Calculations on interstitial H inside the layer in free-standing monolayer 1T-ZrSe2 with r2SCAN+rVV10 (remark: depends on the cell's size; the same atoms are lower as another defect; not checked against measurements) yield a binding energy of the free neutral atom to the sheet (positive if bound) of 0.97 eV.

Calculations on isolated rhenium adatom on an unsupported 2H-WS₂ monolayer with HSE06 (remark: the same atoms are lower as another defect; not checked against measurements) yield a binding energy of the free neutral atom to the sheet (positive if bound) of 0.21 eV.

Calculations on the adsorbed F atom on suspended monolayer SnSe with the puckered, black-phosphorus-like structure with rev-vdW-DF2 (remark: a carrier spreads over the cell; its spin or shape changed in this method; not checked against measurements) yield a binding energy of the free neutral atom to the sheet (positive if bound) of 3.75 eV.